Calculations on the point defect Pt_Pd⁰ in FePtPdNi (I-4m2) (32-atom cell) with r2SCAN+rVV10 yield a density of states within about 0.4 eV of the Fermi level of 0.730 states/eV per atom, a spin polarisation near the Fermi level of -61.30 %, a net spin moment of the cell of 39.31 μB and a largest spin moment on one atom of 3.427 μB.
With r2SCAN, we obtain for BaRuPF (P4/nmm) (remark: doubtful) a density of states within about 0.4 eV of the Fermi level of 0.279 states/eV per atom.
With HSE06, we obtain for Zn3Ga5 (R-3m) (remark: doubtful) a density of states within about 0.4 eV of the Fermi level of 0.266 states/eV per atom.
Calculations on the point defect Au_Ti in corundum-type dititanium trioxide (R-3c) (3.57% Au) with HSE06 (remark: doubtful: the cell isn't fully relaxed) yield a density of states within about 0.4 eV of the Fermi level of 0.143 states/eV per atom.